First-principles data

## PdGeTeS2 (space group C2/m)
r²SCAN+rVV10 shifted to the HSE06 gap results
refractive index at long wavelengths: 2.99
electronic permittivity: 8.91
refractive index at 589 nm: 3.75
birefringence at long wavelengths: 0.469
birefringence at 589 nm: 0.921
onset of direct absorption at 1 per μm: 1.99 eV

## Sr3LaMn2Ti2O12 (space group R-3m)
r²SCAN+U results
calculated least direct gap: 1.31 eV